Calculated properties

1. C16H9F4IN4O (P-1): r2SCAN+rVV10 calculated E_g^dir (with SOC) 1.41 eV